Computed values

The reaction Ru(tmm)(CO)3 → Ru(tmm)(CO)2* + CO* (Ru(tmm)(CO)3 = tricarbonyl(trimethylenemethane)ruthenium) at a full inhibitor layer of (3-aminopropyl)triethoxysilane (bound by APTES → SiC9H22NO3* + ½ H2; 1.3 per nm²) on Ru(0001) (clean surface) (1.57 nm² supercell, gas pressure 10 Pa) was studied in transition-state theory on rev-vdW-DF2//r2SCAN+rVV10 (remark: not checked against measurements; from a constrained structure, not a true saddle; the inhibitors move aside, over an unknown barrier; the rate leaves out the wait in a deeper state, so may be far too fast; the top may be a constrained point on the way into the layer; with estimated vibrations), where its log₁₀ of the net reaction rate per surface site (s⁻¹) at 150 °C, side reactions ignored equals -2.9, its log₁₀ of the net reaction rate per surface site (s⁻¹) at 250 °C, side reactions ignored equals -2.6 and its log₁₀ of the net reaction rate per surface site (s⁻¹) at 350 °C, side reactions ignored equals -2.4. Within transition-state theory on optB88-vdW//r2SCAN+rVV10, the reaction O-H* + Ta(NtBu)(NMe2)3 → O-Ta(NtBu)(NMe2)2* + HNMe2 (Ta(NtBu)(NMe2)3 = (tert-butylimido)tris(dimethylamido)tantalum) at a full inhibitor layer of (dimethylamino)trimethylsilane (bound by SiMe3(NMe2) + H* → SiC3H9* + C2H7N; 2.8 per nm²) on non-crystalline SiO$_{2}$ with 4.1 surface OH groups per square nanometer (1.45 nm² supercell, gas pressure 10 Pa) (remark: not checked against measurements; from a constrained structure, not a true saddle; one patch of a glass that a learned potential made; the slab has a lower form; with estimated vibrations) is found to have an Arrhenius E$_{a}$ of the reaction from the adsorbed state at 250 °C of 2.03 eV, a base-10 logarithm of the unimolecular rate constant from the adsorbed state in s⁻¹ at 250 °C of -7.9, a decadic logarithm of the reverse reaction rate constant, k in s⁻¹, at 250 °C of 6.1 and a log10 of the fraction of impinging molecules that react at 250 °C of -19.7.